DFT results

| Compound | Space group | Method | Remark | E_mix (ref. K₂S and K₂Se, both Fm-3m) [meV/atom] |
|---|---|---|---|---|
| K₈Se₃S | Pm-3m | HSEsol | doubtful: it includes the strain energy of another functional's geometry | 2.257 |